Computed values

According to r2SCAN meta-GGA, an O atom (neighbours Ga at 1.87 Å (which has 4 O), Zn at 2.01 Å (4 O), In at 2.09 Å (5 O); 2.37 Å from the defect) at an O vacancy (charge +2; the missing O was bonded to 2 In and 1 Zn; nearest metals Zn at 2.1 Å, In at 2.4 Å, In at 2.4 Å, Zn at 3.0 Å and In at 3.3 Å) in amorphous indium gallium zinc oxide with an atomic ratio of In:Ga:Zn = 5:1:6 (remark: such values missed their lab check; a learned potential made the glass; includes a lasting rearrangement of the glass) has a nuclear quadrupole coupling constant C_Q of ¹⁷O of 2.46 MHz and a quadrupole asymmetry parameter η of 0.68. At the transition-state theory on r2SCAN+rVV10 level, the reaction Ru(tmm)(CO)3 → Ru(tmm)(CO)2* + CO (Ru(tmm)(CO)3 = tricarbonyl(trimethylenemethane)ruthenium) on AlN(0001), with NH2 on three in four of the top Al atoms and NH3 on the rest (1.00 nm² cell, gas at 10 Pa) (remark: this method missed its lab check on sticking probabilities; the polar slab has an unscreened field; the saddle may be that of another motion) shows a log10 of the site-normalized net reaction rate in s⁻¹ at 150 °C, with competing channels neglected of -15.6, a log10 of the site-normalized net reaction rate in s⁻¹ at 250 °C, with competing channels neglected of -12.6, a log10 of the site-normalized net reaction rate in s⁻¹ at 350 °C, with competing channels neglected of -10.5 and a log10 of the site-normalized net reaction rate in s⁻¹ at 450 °C, with competing channels neglected of -9.0. According to r2SCAN+rVV10, W(NtBu)2(NMe2)2 adsorbed on a free monolayer of MoS2 (undissociated, 0.72 molecules/nm²) has a slab deformation energy of 0.00 eV, an E(adsorbate in adsorbed geometry) − E(relaxed free adsorbate) of 0.01 eV, an interaction energy of adsorbate and substrate frozen in their adsorbed geometries of -0.82 eV and a nonlocal correlation contribution to the adsorption energy (dispersion) of -0.71 eV. At the r2SCAN+rVV10 level, the reaction Si2H6(g) → SiH3* + SiH3* (dissociative adsorption) at two bonded surface atoms (bare Si and bare Si) on H-terminated Si(110) except at the reaction site (surface supercell of 1.25 nm²) (remark: not checked against measurements) shows an adsorption energy before reaction, E(adsorbed) − E(separated) of -0.47 eV and an energy of reaction, from isolated reactants to product of -2.56 eV. At the r2SCAN+rVV10 level, Pca2₁ ZrO2 with 3.12% Ca on cation sites, compensated by vacancies on 1.56% of O sites ((111) thin film, +2% epitaxial strain, one Zr31CaO63 SQS supercell, lowest unconstrained path found for ferroelectric switching of 32 f.u.) shows a volume per cation at the transition state of 34.48 Å³ and a calculated bandgap (at the transition state) of 4.29 eV. At the rev-vdW-DF2 level, the reaction Al(C2H5)2(Cp)* → Al(C2H5)2* + (Cp)* on Al/Ni-terminated NiAl(110) (remark: this method puts whole depositions too far uphill) shows a reaction energy relative to isolated adsorbed species, without coadsorbate interactions of -0.29 eV. According to PBE0-D3(BJ), the gas-phase reaction Ti(NMe2)4 → TiH(NMe2)3 + MeN=CH2 has a magnitude of the imaginary frequency at the transition state of 84 cm⁻¹, a C···H separation in the TS structure for the bond undergoing scission of 2.110 Å, a Ti···N separation in the TS structure for the bond undergoing scission of 2.597 Å and an interatomic distance between titanium and hydrogen in the transition state, for the bond that forms of 1.776 Å. According to RPBE//r2SCAN+rVV10, the reaction SiH3(NSi2H6) → SiH2(NSi2H6)* + H* on bare (110) face of tungsten (supercell area of 1.13 nm²) (remark: not checked against measurements) has an E(adsorbed products) − E(separated reactants) of -4.80 eV. According to B2GP-PLYP-D3(BJ)//ωB97X-D3(BJ), the gas-phase dissociation IBr → I + Br (remark: not checked against measurements) has a D_0 of 1.65 eV. At the ωB97X-D3(BJ) level, the activated complex in the gas-phase reaction between MoOF4 and SiH3OH yielding MoO(OSiH3)F3 and HF (singlet path; second reactant: a molecular model of a lone silanol, in its smallest model; surface modeled: silica) shows an unsigned imaginary frequency νi of 696 cm⁻¹ and a Hirshfeld partial charge summed over the first reactant's atoms of -0.06 e. According to r2SCAN meta-GGA, an unsupported nanowire of diameter 0.81 nm with its axis along [110], made of Rh (Fm-3m, #225) (longitudinal transport at 300 K, 10 atoms per period, from projections onto atom-centered spheres) (remark: magnetic here, unlike the bulk, perhaps spuriously; functionals differ widely on its moments; a lower magnetic state may have been missed) has a proportion of the total ballistic conductance G_bal on atoms with reduced coordination of 77.0 %. According to r2SCAN meta-GGA, magnesium on the gallium sublattice at a threading edge dislocation with b = 1/3⟨11-20⟩ in GaN (P63mc, #186) (Burgers vector 1/3⟨11-20⟩, line along [0001], glide plane (1-100), core structure: 5/7 ring, one defect per 10.4 Å of line) has a shortest interatomic distance to Mg at the core in charge state 0 of 2.09 Å, a Löwdin atomic charge of Mg at the dislocation core (defect charge state 0) of 1.62 e, a distance from the dislocation core center to the most stable site, q = 0 of 3.7 Å and a percentage excess in Voronoi volume, in the pristine core, at its preferred site in charge state 0 of 14.3 %.